Computed values

The recoil ejection of Al(OH) from the surface of AlN(0001), with OH on three in four of the top Al atoms and H2O on the rest (kick along the outward normal to the group Al(OH) as a whole, which has 3 Al-N bonds to the surface and whose Al lies 2.28 Å below the highest atom, 1.00 nm² cell at 0 K, one trajectory after a recoil of 12.62 eV) was studied in r2SCAN molecular dynamics (remark: may be off, as the trajectory didn't conserve energy well), where its restoring force on Al(OH) at 120.03 fs equals -0.24 eV/Å, its restoring force on Al(OH) at 150.03 fs equals -0.03 eV/Å and its restoring force on Al(OH) at 181.53 fs equals -0.01 eV/Å.